First-principles data

With r²SCAN fit to orders, Monte Carlo, we obtain for mullite-type GdMn2O5 (transition: Néel) a Néel temperature TN from a fit to the energies of magnetic orderings of 39 K. Experimentally, GdMn2O5 (Pbam) has a Néel temperature of 40 K (single crystal, approximate, onset of incommensurate magnetic order, x-ray magnetic scattering).